Within HSE06 (VASP, free layers: 2, layers: 4), oxygen on a monolayer of Ir on Ir on Rh(111) at -3.7% strain is found to have an adsorption energy E$_{ads}$ of O at 1/4 monolayer of -1.71 eV and a ΔΦ at 1/4 ML of 0.61 eV.